Computed values

hybrid DFT (HSE06) gives the (10-10) surface of hexagonal Sr5Mg (space group P-62m) (6.1-Å-thick slab) (remark: doubtful: it includes the strain energy of another functional's geometry) a surface energy γ of 0.4 J/m2.
Stillinger-Weber (force field) gives the (010) surface of monoclinic Hg2ZnTe3 (space group Cc) (13.5-Å-thick slab) a surface energy γ of 0.5 J/m2.
hybrid DFT (HSE06) predicts that the (001) surface of orthorhombic CoGa2 (space group Cmcm) (22.4-Å-thick slab) (remark: doubtful: it includes the strain energy of another functional's geometry) has a surface energy γ of 1.4 J/m2.
r2SCAN+SOC gives Bi substituting for Sb (next to 2 Mo, 3 Sb and 1 V) in VMoSb4 (space group Cm) (1 in 24) (remark: doubtful: it includes the strain energy of another functional's geometry) an energy of substitution of 0.8 eV.
SevenNet-l3i5 (machine-learned potential) predicts that WIr3Co2 (space group C2/m) has a bulk modulus B0 of 281 GPa.
DD-PBE0 gives a neutral O vacancy (next to 1 Mo) in TiV2MoO10 (space group P4) (28-atom cell) (remark: doubtful) a theoretical width of the largest electronic gap close to EF of 1.575 eV.
r2SCAN+rVV10+SOC predicts that orthorhombic WMoRu4Ir2 (space group Amm2) has a density of electronic states g(E) within roughly 0.4 eV on either side of the Fermi level of 0.674 states/eV per atom.
SevenNet-l3i5 (machine-learned potential) gives tantalum on the titanium site (3-fold site) in rhombohedral Hf2Ti3Al2C3 (space group R-3m) (sublattice concentration 1/12) an energy of substitution of 0.3 eV.
DFT-PBEsol gives triclinic Sn3TeSeS2 (space group P-1) a ΔEf of -0.3 eV per atom.
hybrid DFT (HSE06) gives InGe (space group P4/mmm) a theoretical band gap of 0.0 eV.
PET-OMat-S (machine-learned potential) gives a neutral platinum vacancy defect (next to 10 Ag and 2 Pt) in monoclinic Pt2Ag3 (space group P2/m) (40-atom supercell, Ag-rich conditions) an energy of formation of 0.8 eV.
DFT (LDA) predicts that the (100) surface of tetragonal Zr2TiO6 (space group P4_2/mnm) (7.1-Å-thick slab) has a CBM depth below vacuum of 5.1 eV.
DFT (r2SCAN) predicts that cadmium on the aluminum site (next to 11 Mo and 1 Nb) in orthorhombic NbMo11Al4 (space group Amm2) (sublattice concentration 1/8) has an energy of substitution of 2.4 eV.
DFT (r2SCAN) gives neutral antisite rhodium on the ruthenium sublattice (next to 5 Rh and 7 Ru) in hexagonal Ru4Rh3 (space group P6_3/m) (28-atom supercell, Ru-rich conditions) an energy of formation of 0.1 eV.
DD-r2SCANH predicts that neutral antisite antimony on the scandium sublattice in monoclinic K2ScSbTe4 (space group P2/m) (32-site supercell) has a theoretical width of the largest electronic gap close to EF of 1.830 eV and a theoretical highest occupied to lowest unoccupied eigenvalue gap of 1.830 eV.
DFT-PBEsol gives the (010) surface of anti-PbCl2-type rubidium telluride (8.2-Å-thick slab) a VBM depth below vacuum of 3.4 eV. Measurements on Rb2Te (phase not stated) find an ionisation energy of 3.7 eV (photoemission threshold).
MVS predicts that arsenic on the nitrogen site (site 3 of 4) in monoclinic In5GaN4Sb2 (space group Cm) (8.33% As doping) has a density of electronic states g(E) within roughly 0.4 eV on either side of the Fermi level of 0.077 states/eV per atom.
SCAN gives tungsten on the zirconium site in monoclinic zirconium oxide (sublattice concentration 1/8) (remark: doubtful: differences from other cells or methods may come from unequal k-meshes, smearings or other settings) a maximum atom-resolved spin moment of 1.450 Bohr magnetons.
DFT (r2SCAN) gives a neutral O interstitial in Pd2AuSn (space group P4/mmm) (32-atom cell, from the pure elements) an energy of formation of -0.3 eV.
HSE06+D3(BJ) predicts that iodine on the selenium site (site 4 of 4) in triclinic InGa2TeSe2 (space group P1) (sublattice concentration 1/12) (remark: doubtful) has an energy of substitution of 1.4 eV.
PBEsol+SOC predicts that the (001) surface of cubic cerium antimonide (space group Fm-3m) (12.5-Å-thick slab) has a density of electronic states g(E) within roughly 0.2 eV on either side of the Fermi level of 4.624 states/eV per atom, a maximum atom-resolved spin moment of 0.690 Bohr magnetons and a maximum absolute local orbital moment of 0.754 Bohr magnetons.
DFT (r2SCAN) gives Sn substituting for Ga in LiZn2GaSe4 (space group I-42m) (1 in 4) an a of 5.749 angstrom, a unit cell dimension c of 11.34 angstrom, an average nearest-neighbor distance at the 4-coordinate dopant site of 2.697 angstrom and a change in average atomic volume of 2.260 %.
DFT-PBEsol gives the (010) surface of monoclinic Sc5S6 (space group C2/m) (5.4-Å-thick slab) a density of electronic states g(E) within roughly 0.2 eV on either side of the Fermi level of 0.429 states/eV per atom.
DFT (LDA) predicts that germanium on the antimony site (site 2 of 4) in a sheet of Sb4Se3Te3 (sublattice concentration 1/8) (remark: doubtful) has a vacuum work function of 5.4 eV.